Calculations on germanium (Ge) (space group Fd3̄m) (under (110)[11̄0] shear, all other stress components relaxed) with r2SCAN (remark: this method missed its lab check) yield a τ_ideal (true shear stress, first peak) of 7.27 GPa and a theoretical strength as a fraction of the shear modulus (τth/μ) of 0.180.